Computed values

Mo1 Si2 [I4/mmm], decohesion at a (001) layer of carbon atoms substituting for silicon, C11b, C areal density 2.44 atoms/nm², i.e. 1 per 4 primitive cells of the cleavage plane, no net charge, cleavage between layers separated by 1.33 Å, symmetric Si termination by DFT-r2SCAN -> unrelaxed separation energy at an opening displacement of 0.25 Å 0.360 J/m2, unrelaxed separation energy at an opening displacement of 0.45 Å 0.921 J/m2, unrelaxed separation energy at an opening displacement of 0.56 Å 1.260 J/m2, unrelaxed separation energy at an opening displacement of 0.65 Å 1.538 J/m2, unrelaxed separation energy at an opening displacement of 0.9 Å 2.267 J/m2, unrelaxed separation energy at an opening displacement of 1.4 Å 3.335 J/m2